Calculated properties

Within DFT-HSE06, a Ga substitutional on Al (site 1 of 3) in Al3In3NP5 in P3m1 (substitution level 1/9) is found to have a theoretical largest energy gap near the Fermi level of 0.244 eV and a theoretical energy gap between occupied and unoccupied states of 0.244 eV. NbHf3CN2 in Imm2 was studied in DFT-HSE06 (remark: doubtful: it includes the strain energy of another functional's geometry), where its formation energy equals -1.19 eV atom⁻¹. Within HISS, a Li substitutional on In in indium gallium zinc oxide (InGaZnO4) in R3m (substitution level 1/4) is found to have a theoretical energy gap between occupied and unoccupied states of 2.292 eV, a cell spin magnetic moment of 2 μB and a largest atomic spin magnetic moment of 0.633 μB. Within BLYP, the intermetallic Sc4IrCoNi2 (11-20) surface in R-3m (4.4 Å thick film) is found to have a work function φ of 2.60 eV. hafnium platinum sulfide (HfPt3S8) in C2/m was studied in rVV10 (remark: doubtful: differences from other cells or methods may come from unequal k-meshes, smearings or other settings), where its hole effective mass (harmonic mean over directions) equals 0.811 m0. A 2D sheet of As2Se3 was studied in DFT-PBEsol, where its CBM depth below vacuum equals 4.62 eV. Within DFT-PBEsol, the (100) surface of ZrTiSn in I4/mmm (5.9 Å film) is found to have a near-Fermi-level density of states (DOS, window half-width ≈ 0.2 eV) of 1.205 states/eV per atom and a spin polarisation near the Fermi level of 6.94 %. Within DFT-r2SCAN, a (10-10)-oriented surface of zirconium tantalum aluminum carbide (ZrTaAlC) in P63mc (5.5 Å thick film) is found to have a work function φ of 4.26 eV. Within DFT-r2SCAN, a Cl substitutional on Se (site 4 of 6) in a sheet of palladium zirconium tungsten selenide (PdZrWSe6) (substitution level 1/18) is found to have a unit-cell parameter a of 3.408 Å, a b-axis length of 19.15 Å, an out-of-plane distance between the outermost atoms of 3.886 Å, an average of the 3 shortest interatomic distances from the doping site of 2.557 Å and a relative change in area per atom of -0.318 %. intermetallic Zr2V3Ir in R-3m was studied in optB88-vdW, where its V/N equals 16.6 Å^3/atom. Within TPSS, a neutral Sn vacancy (site 1 of 6) in Sn6GeSi3 in R3m (30 atoms/cell) (remark: doubtful: a label or description may not fit the structure that was computed) is found to have a near-Fermi-level density of states (DOS, window half-width ≈ 0.4 eV) of 0.270 states/eV per atom. Within DFT-PBEsol, the intermetallic Ca3Pt4Ga2 (0 1 0) surface in C2/m (8.5 Å thick film) is found to have a work function φ of 3.80 eV. Within DFT-r2SCAN, a neutral Au vacancy (site 2 of 5) in Sr2Au7Zn in P-4m2 (30-atom cell, from the pure elements) is found to have a defect formation enthalpy ΔH_f of 0.66 eV. Within vdW-DF, an As substitutional on Se (site 3 of 3) in W2Nb2S5Se3 in P1 (substitution level 1/6) (remark: doubtful: it includes the strain energy of another functional's geometry) is found to have a substitution energy of 1.41 eV. Within r²SCAN+rVV10, a (0 0 1)-oriented surface of niobium nickel arsenide (NbNiAs) in Pnma (10.8 Å thick film) is found to have a near-Fermi-level density of states (DOS, window half-width ≈ 0.2 eV) of 0.531 states/eV per atom. Within DFT-HSE06, a (1 0 0)-oriented surface of potassium sodium vanadium selenide (KNa2VSe4) in I-42m (11.2 Å thick film) is found to have an E_surf of 0.18 J/m². Within PET-MAD-S 1.6 (machine-learned potential), niobium vanadium boride (Nb3VB4) in Cm is found to have a transverse elastic wave velocity in the polycrystal of 5.156 km/s and an elastic-constant Debye temperature T_D of 762.5 K. Within DFT-HSE06, a (0 0 1)-oriented surface of molybdenum silicide (MoSi2) in Pnma (8.4 Å thick film) (remark: doubtful: it includes the strain energy of another functional's geometry) is found to have an E_surf of 2.91 J/m². A (0 1 0)-oriented surface of potassium mercury chloride (K2HgCl4) in C2/m (10.4 Å thick film) was studied in WC, where its CBM depth below vacuum equals 4.38 eV. Ti2WCo in Cmmm was studied in vdW-DF2, where its net spin moment equals 0.05 Bohr magnetons per atom. A Ni substitutional on Cu in copper mercury indium sulfide (CuHg2InS4) in Pmn21 (substitution level 1/4) was studied in DFT-r2SCAN, where its substitution energy equals 0.44 eV. Within DFT-HSE06, SiC in P3m1 is found to have a unit-cell parameter a of 3.073 Å and a lattice parameter c of 12.57 Å. intermetallic La3Mn4Sn4 in Immm was studied in PET-OMat-S (machine-learned potential) (remark: not the ground state), where its formation energy equals -0.34 eV atom⁻¹. Within MS2, neutral antisite Ga on the Al sublattice (10-fold site) in intermetallic Ca2Ga2Al5 in P4/mmm (36 atoms/cell) is found to have a near-Fermi-level density of states (DOS, window half-width ≈ 0.4 eV) of 0.322 states/eV per atom. Within MACE-MPA-0+D3(BJ) (machine-learned potential), BeSiP2 in I-42d is found to have an incompressibility of 108 GPa. A neutral Mg vacancy (6-fold site) in Mg2GaAl3O8 in R3m (56-atom cell) was studied in DFT-r2SCAN, where its cell spin magnetic moment equals 2 μB and its largest atomic spin magnetic moment equals 0.466 μB. A slab model of the (0001) surface of titanium bismuth nitride (Ti6Bi2N) (approximately 14 Å thick, indexed in the unit cell of the ordered structure) was studied in MGGAC, where its near-Fermi-level density of states (DOS, window half-width ≈ 0.2 eV) equals 1.039 states/eV per atom. Within DFT-PBEsol, calcium cobalt vanadium oxide (CaCo3V4O12) in Im-3 is found to have a near-Fermi-level density of states (DOS, window half-width ≈ 0.4 eV) of 0.844 states/eV per atom, a spin polarisation near the Fermi level of -25.76 % and a largest atomic spin magnetic moment of 1.257 μB. ScPtGe in Pnma was studied in DFT-r2SCAN, where its V/N equals 17.4 Å^3/atom. A (1 0 0)-oriented surface of hafnium zirconium niobium nitride (Hf2ZrNbN4) in I-4m2 (9.0 Å thick film) was studied in DFT-r2SCAN, where its near-Fermi-level density of states (DOS, window half-width ≈ 0.2 eV) equals 0.316 states/eV per atom. A S substitutional on I (site 1 of 2) in a sheet of zirconium iodide (ZrI2) (substitution level 1/24) was studied in DFT-HSE06, where its unit-cell parameter a equals 3.745 Å, its b-axis length equals 6.869 Å, its out-of-plane distance between the outermost atoms equals 4.420 Å, its average of the 3 shortest interatomic distances from the doping site equals 2.523 Å and its relative change in area per atom equals 0.138 %. Within DFT-PBEsol, a (001) film of ZrAgAl (about 11 Å thick (on the ordered crystal's own axes), with Hg for the outermost Ag) is found to have a theoretical electronic band gap of 0.00 eV.